Calculated properties

Ba2Nd2Cd2H (space group I-4)
functional: r2SCAN+rVV10
formation enthalpy: -0.33 eV atom⁻¹

Na<sub>2</sub>Pt<sub>8</sub>P (space group Amm2)
functional: DFT (r2SCAN)
crystal density: 13.99 g/cm3
decomposition energy (negative if stable): 59 meV per atom
atomization energy per atom: 4.97 eV atom⁻¹
total density of states (TDOS) at E<sub>F</sub>: 0.53 per eV per atom